Calculated properties

| compound | symmetry | method | remark | result |
|---|---|---|---|---|
| Sc4GeS3 | I4/mmm | r2SCAN | - | middle principal plasma frequency normalised by the highest 1; solar absorptivity of a planar surface 54 %; luminous transmittance in daylight (10 nm film) 44 %; localised surface plasmon Q factor (−ε_1/ε_2) for 633 nm light 0.00; reflectance at 633 nm 32 %; ΔR between polarizations at 633 nm 0 points |
| AlB2-type TaB2 | #191 | r2SCAN | - | middle principal plasma frequency normalised by the highest 0.96; solar absorptivity of a planar surface 22 %; luminous transmittance in daylight (10 nm film) 22 %; localised surface plasmon Q factor (−ε_1/ε_2) for 633 nm light 0.84; reflectance at 633 nm 71 %; ΔR between polarizations at 633 nm 6 points |
| Fe5Co4 | I4/mmm | r2SCAN | - | middle principal plasma frequency normalised by the highest 0.96; solar absorptivity of a planar surface 36 %; luminous transmittance in daylight (10 nm film) 26 %; localised surface plasmon Q factor (−ε_1/ε_2) for 633 nm light 0.10; reflectance at 633 nm 54 %; ΔR between polarizations at 633 nm 1 points |
| A15 Nb3Si | - | r2SCAN | - | middle principal plasma frequency normalised by the highest 1; solar absorptivity of a planar surface 37 %; luminous transmittance in daylight (10 nm film) 17 %; localised surface plasmon Q factor (−ε_1/ε_2) for 633 nm light 0.00; reflectance at 633 nm 56 %; ΔR between polarizations at 633 nm 0 points |
| Zr2CuGeSi3 | Cmcm | r2SCAN | - | middle principal plasma frequency normalised by the highest 0.94; solar absorptivity of a planar surface 44 %; luminous transmittance in daylight (10 nm film) 18 %; localised surface plasmon Q factor (−ε_1/ε_2) for 633 nm light 0.00; reflectance at 633 nm 54 %; ΔR between polarizations at 633 nm 1 points |
| RuNbO4 | #65 | r2SCAN | - | middle principal plasma frequency normalised by the highest 0.96; solar absorptivity of a planar surface 70 %; luminous transmittance in daylight (10 nm film) 57 %; localised surface plasmon Q factor (−ε_1/ε_2) for 633 nm light 0.00; reflectance at 633 nm 25 %; ΔR between polarizations at 633 nm 17 points |
| Y5AlTe4 | #87 | r²SCAN+rVV10 | - | middle principal plasma frequency normalised by the highest 0.85; solar absorptivity of a planar surface 59 %; luminous transmittance in daylight (10 nm film) 46 %; localised surface plasmon Q factor (−ε_1/ε_2) for 633 nm light 0.00; reflectance at 633 nm 34 %; ΔR between polarizations at 633 nm 4 points |
| Nd3CuO | #63 | r2SCAN | - | middle principal plasma frequency normalised by the highest 1; solar absorptivity of a planar surface 43 %; luminous transmittance in daylight (10 nm film) 34 %; localised surface plasmon Q factor (−ε_1/ε_2) for 633 nm light 0.26; reflectance at 633 nm 56 %; ΔR between polarizations at 633 nm 7 points |
| Sc3ReO | #167 | r2SCAN | - | middle principal plasma frequency normalised by the highest 0.90; solar absorptivity of a planar surface 42 %; luminous transmittance in daylight (10 nm film) 26 %; localised surface plasmon Q factor (−ε_1/ε_2) for 633 nm light 0.14; reflectance at 633 nm 57 %; ΔR between polarizations at 633 nm 8 points |
| Heusler Pd2MnIn | - | r2SCAN | - | middle principal plasma frequency normalised by the highest 1; solar absorptivity of a planar surface 33 %; luminous transmittance in daylight (10 nm film) 47 %; localised surface plasmon Q factor (−ε_1/ε_2) for 633 nm light 0.66; reflectance at 633 nm 55 %; ΔR between polarizations at 633 nm 0 points |
| Pr12Ni6Zn | #204 | r2SCAN | - | middle principal plasma frequency normalised by the highest 1; solar absorptivity of a planar surface 38 %; luminous transmittance in daylight (10 nm film) 25 %; localised surface plasmon Q factor (−ε_1/ε_2) for 633 nm light 0.25; reflectance at 633 nm 58 %; ΔR between polarizations at 633 nm 0 points |
| Zr5Sn3 | #193 | r²SCAN+rVV10 | - | middle principal plasma frequency normalised by the highest 0.68; solar absorptivity of a planar surface 48 %; luminous transmittance in daylight (10 nm film) 23 %; localised surface plasmon Q factor (−ε_1/ε_2) for 1550 nm light 0.00; reflectance at 1550 nm 62 %; ΔR between polarizations at 1550 nm 16 points |
| ScHfGaGe3 | #38 | r2SCAN | - | middle principal plasma frequency normalised by the highest 0.90; solar absorptivity of a planar surface 40 %; luminous transmittance in daylight (10 nm film) 20 %; localised surface plasmon Q factor (−ε_1/ε_2) for 633 nm light 0.00; reflectance at 633 nm 55 %; ΔR between polarizations at 633 nm 3 points |
| Bi3SbTe2 | C2/c | r²SCAN+rVV10 | - | middle principal plasma frequency normalised by the highest 0.88; solar absorptivity of a planar surface 14 %; luminous transmittance in daylight (200 nm film) 0.00 %; localised surface plasmon Q factor (−ε_1/ε_2) for 555 nm light 2.12; reflectance at 555 nm 85 %; ΔR between polarizations at 555 nm 2 points |
| Mn5GeSi2 | #38 | r2SCAN | - | middle principal plasma frequency normalised by the highest 0.75; solar absorptivity of a planar surface 46 %; luminous transmittance in daylight (10 nm film) 24 %; localised surface plasmon Q factor (−ε_1/ε_2) for 633 nm light 0.00; reflectance at 633 nm 55 %; ΔR between polarizations at 633 nm 5 points |
| CaNi4O6 | #63 | r2SCAN | only rough, in a semimetal | middle principal plasma frequency normalised by the highest 0.76 |
| W2P3 | C2/m | r2SCAN | - | middle principal plasma frequency normalised by the highest 0.61; solar absorptivity of a planar surface 52 %; luminous transmittance in daylight (200 nm film) 0.00 %; localised surface plasmon Q factor (−ε_1/ε_2) for 555 nm light 0.00; reflectance at 555 nm 44 %; ΔR between polarizations at 555 nm 1 points |
| Er2Cu2Pb | #65 | r2SCAN | - | middle principal plasma frequency normalised by the highest 0.56; solar absorptivity of a planar surface 40 %; luminous transmittance in daylight (200 nm film) 0.00 %; localised surface plasmon Q factor (−ε_1/ε_2) for 555 nm light 0.00; reflectance at 555 nm 46 %; ΔR between polarizations at 555 nm 6 points |
| GeNbTe6 | #6 | r²SCAN+rVV10 | - | middle principal plasma frequency normalised by the highest 1; solar absorptivity of a planar surface 47 %; luminous transmittance in daylight (200 nm film) 0.00 %; localised surface plasmon Q factor (−ε_1/ε_2) for 555 nm light 0.00; reflectance at 555 nm 47 %; ΔR between polarizations at 555 nm 13 points |
| TiW3 | Immm | r2SCAN | - | middle principal plasma frequency normalised by the highest 0.96; solar absorptivity of a planar surface 37 %; luminous transmittance in daylight (10 nm film) 18 %; localised surface plasmon Q factor (−ε_1/ε_2) for 633 nm light 0.08; reflectance at 633 nm 59 %; ΔR between polarizations at 633 nm 3 points |
| Mg2IrSn | #194 | r2SCAN | - | middle principal plasma frequency normalised by the highest 1; solar absorptivity of a planar surface 49 %; luminous transmittance in daylight (10 nm film) 36 %; localised surface plasmon Q factor (−ε_1/ε_2) for 633 nm light 0.04; reflectance at 633 nm 52 %; ΔR between polarizations at 633 nm 16 points |
| Fe6RhSi | P4/mmm | r2SCAN | - | middle principal plasma frequency normalised by the highest 0.92; solar absorptivity of a planar surface 36 %; luminous transmittance in daylight (10 nm film) 21 %; localised surface plasmon Q factor (−ε_1/ε_2) for 633 nm light 0.31; reflectance at 633 nm 63 %; ΔR between polarizations at 633 nm 2 points |
| L10-ordered MnIr | - | r2SCAN | - | middle principal plasma frequency normalised by the highest 1; solar absorptivity of a planar surface 38 %; luminous transmittance in daylight (10 nm film) 8 %; localised surface plasmon Q factor (−ε_1/ε_2) for 300 nm light 0.86; reflectance at 300 nm 67 %; ΔR between polarizations at 300 nm 1 points |
| Co2Ge | Pnma | r2SCAN | - | middle principal plasma frequency normalised by the highest 0.85; solar absorptivity of a planar surface 42 %; luminous transmittance in daylight (200 nm film) 0.00 %; localised surface plasmon Q factor (−ε_1/ε_2) for 555 nm light 0.13; reflectance at 555 nm 55 %; ΔR between polarizations at 555 nm 3 points |
| Y3Bi2Te | #164 | r²SCAN+rVV10 | - | middle principal plasma frequency normalised by the highest 1; solar absorptivity of a planar surface 61 %; luminous transmittance in daylight (10 nm film) 36 %; localised surface plasmon Q factor (−ε_1/ε_2) for 1550 nm light 2.71; reflectance at 1550 nm 82 %; ΔR between polarizations at 1550 nm 2 points |
| AlB2-type VB2 | P6/mmm | r2SCAN | - | middle principal plasma frequency normalised by the highest 0.85; solar absorptivity of a planar surface 37 %; luminous transmittance in daylight (10 nm film) 31 %; localised surface plasmon Q factor (−ε_1/ε_2) for 633 nm light 0.51; reflectance at 633 nm 60 %; ΔR between polarizations at 633 nm 12 points |
| ZrTi2N | #65 | r2SCAN | - | middle principal plasma frequency normalised by the highest 0.88; solar absorptivity of a planar surface 43 %; luminous transmittance in daylight (10 nm film) 23 %; localised surface plasmon Q factor (−ε_1/ε_2) for 633 nm light 0.14; reflectance at 633 nm 60 %; ΔR between polarizations at 633 nm 6 points |
| Ti2Zn3Al3 | #47 | r²SCAN+rVV10 | - | middle principal plasma frequency normalised by the highest 0.95; solar absorptivity of a planar surface 48 %; luminous transmittance in daylight (10 nm film) 23 %; localised surface plasmon Q factor (−ε_1/ε_2) for 1550 nm light 0.61; reflectance at 1550 nm 66 %; ΔR between polarizations at 1550 nm 8 points |
| ScTi2N2 | #166 | r2SCAN | - | middle principal plasma frequency normalised by the highest 1; solar absorptivity of a planar surface 52 %; luminous transmittance in daylight (10 nm film) 38 %; localised surface plasmon Q factor (−ε_1/ε_2) for 633 nm light 0.00; reflectance at 633 nm 47 %; ΔR between polarizations at 633 nm 15 points |
| PdTe5 | #164 | r2SCAN | - | middle principal plasma frequency normalised by the highest 1; solar absorptivity of a planar surface 21 %; luminous transmittance in daylight (10 nm film) 19 %; localised surface plasmon Q factor (−ε_1/ε_2) for 633 nm light 1.25; reflectance at 633 nm 80 %; ΔR between polarizations at 633 nm 1 points |
| WPd12 | #204 | r2SCAN | - | middle principal plasma frequency normalised by the highest 1; solar absorptivity of a planar surface 37 %; luminous transmittance in daylight (200 nm film) 0.00 %; localised surface plasmon Q factor (−ε_1/ε_2) for 555 nm light 0.07; reflectance at 555 nm 59 %; ΔR between polarizations at 555 nm 0 points |
| AgSn2As3 | Cc | r²SCAN+rVV10 | only rough, in a semimetal | middle principal plasma frequency normalised by the highest 0.62 |